Calculated properties

rigid-ion Morse (force field) gives BaSrTi2O6 (Fm-3m) (+1.5% shear strain between [110] and [001]) a strain energy of 1.123 meV per atom and a shearing stress (τ) of 1.925 GPa. rigid-ion Morse (force field) gives TiSi$_{2}$O$_{6}$ (C222) (biaxial ε$_{∥}$ = +1%, (001) plane) a strain energy of 1.130 meV per atom and an average in-plane normal stress (+ tensile, − compressive) of 1.164 GPa. SevenNet-0 (machine-learned potential) predicts that GeSi2N4 (P21/m) (+2% biaxial strain in the (001) plane) has a strain energy of 10.08 meV per atom and an average in-plane normal stress (+ tensile, − compressive) of 7.029 GPa. SevenNet-0 (machine-learned potential) gives ordered MnS$_{0.5}$Se$_{0.5}$ (R$\bar{3}$m) (biaxial ε$_{∥}$ = +1.5%, (0001) plane) a strain energy of 3.209 meV per atom and an average in-plane normal stress (+ tensile, − compressive) of 1.835 GPa. rigid-ion Morse (force field) gives cubic BaTiO$_{3}$ (biaxial ε$_{∥}$ = -1.5%, (001) plane) a strain energy of 3.940 meV per atom and an average in-plane normal stress (+ tensile, − compressive) of -3.358 GPa. r2SCAN+D3(BJ)-ATM predicts that quartz (SiO$_{2}$) (P3$_{2}$21) (biaxial ε$_{∥}$ = +1%, (0001) plane) has a strain energy of 0.751 meV per atom and an average in-plane normal stress (+ tensile, − compressive) of 0.935 GPa. LAK gives HgCd$_{2}$S$_{2}$Se (P3m1) (-2.4% biaxial strain in (0001), no Poisson relaxation) a strain energy of 12.76 meV per atom and an average in-plane normal stress (+ tensile, − compressive) of -3.127 GPa. DFT-PBEsol predicts that FeCo$_{4}$ (C2/m) (uniaxial strain ∥ [100]: +3%) (remark: doubtful) has a strain energy of 9.357 meV per atom.